Simulation summary

With SevenNet-0 (machine-learned potential), we obtain for orthorhombic CsGeI$_2$Br (#47) (biaxially strained by +0.8% in the (001) plane) a strain energy E$_s$ of 0.554 meV per atom and a mean in-plane stress (negative in compression) of 0.267 GPa.